| formula | symmetry | functional | surface energy γ [J m⁻²] |
|---|---|---|---|
| orthorhombic Nb₃Ru₂CuSn₃(010) surface | Imm2 | r²SCAN | 1.9 |